Simulation summary

crystal	symmetry	system	theory	result
orthorhombic BaO6PbSn2	Amm2	-	HSE06@PBE	calculated band gap 2.37 eV
hexagonal RuSc6Te2	P-62m	-2.25% [1-100] uniaxial strain, lateral dimensions fixed	PBEsol	energy relative to the unstrained cell 4.485 meV/atom; uniaxial stress, positive in tension -2.956 GPa
orthorhombic CdInPdPt	Pmmm	-	PET-OMAD-S (machine-learned potential)	volume 16.9 Å³ per atom
half-Heusler HfPbPt	F-43m	-	PBEsol	hole mass (harmonic mean over directions) 0.260 m_e; shear modulus (Hill average) 58.53 GPa; Young's modulus (Hill average) 154.3 GPa; elastic constant C11 208.3 GPa; elastic constant C12 107.8 GPa; elastic constant C44 64.82 GPa